Calculated properties

Task: estimate the DFT-r2SCAN result for SnHgCu2Te3Se (space group Cm).
Answer: theoretical density 6.54 g/cm³, decomposition energy (negative if stable) 16 meV atom⁻¹, energy of cohesion 2.82 eV/atom and DOS at the Fermi level 0.03 per eV per atom